Formula; Space group; Functional; Electronic density of states near the Fermi level (within about 0.2 eV) [states/eV per atom]
rhombohedral Mo3Ta2; #166; optB86b-vdW; 0.490